First-principles data

CsLi₄Pb₂Cl₁₃ (P1̄, no. 2) by r2SCAN meta-GGA => total magnetic moment per atom 0.0 Bohr magnetons per atom
V₂CN (P6₃/mmc, no. 194) by r2SCAN+rVV10 => total magnetic moment per atom 0.0 Bohr magnetons per atom